First-principles data

Compound; Symmetry; Theory; Remark; Formation energy per atom [eV per atom]
MoAsBr; P-6m2, No. 187; rSCAN; doubtful: it includes the strain energy of another functional's geometry; 0.0